Calculated properties

- inward migration of O at Si-terminated C49-TiSi₂(021), axes a < c < b, the most weakly bound atom of an adsorbed layer of 9.8 O atoms/nm² (8 per cell), with the others left on the surface, from its most stable site on the surface to that up to 2.37 Å deep: r2SCAN+rVV10 on rescaled rev-vdW-DF2 geometries (remark: not checked against measurements; the real surface would probably be partly covered by its own adatoms; the layer reconstructs the surface, and other reconstructions may be lower; the highest saddle may be that of a move along the surface; not the effective barrier, as the route passes a lower minimum that would trap the atom) energy of the saddle point relative to the starting site (without zero-point energy) 0.94 eV